Calculated properties

Calculations on the Al_Si-Sc_Si associate in 4H-silicon carbide (P6_3mc) (4H polytype, charge -1, spin 1/2, on the hexagonal site of Si and the quasi-cubic site of Si, about Cs symmetry, nucleus: C with 4 Si at 1.87 to 1.91 Å, 2.81 Å from the atom with the most spin, mean of 2 alike) with PBEsol on HSE06 geometries yield an isotropic ¹³C hyperfine coupling constant of 11.4 MHz, a dipolar part of the ¹³C hyperfine interaction, (A∥ − A_iso)/2 of 6.27 MHz and an integrated spin magnetization in the atom's Voronoi volume of 0.058 electrons.